Simulation summary

* MgZnSe2 (space group R3m): r2SCAN meta-GGA formation energy -1.1 eV per atom